Computed values

Calculations on NaB15 (space group I212121) with r²SCAN yield a second-order elastic constant C$_{44}$ of 173 GPa, a second-order elastic constant C$_{55}$ of 161 GPa and a second-order elastic constant C$_{66}$ of 260 GPa.